TASK run on an O vacancy with added H near the interface of SiO2 on the polar faces of 4H-SiC, 3.1 Å into the amorphous SiO2 from interface 1, the Si face, (0001), of 4H-SiC against SiO2 (remark: one site in one model; shallow levels aren't counted) finished: lowest-formation-energy charge state with the Fermi level at the valence band edge of 4H-SiC = 1 e, stable defect charge in the n-type limit (E_F = E_CBM) of 4H-SiC = 0.00 e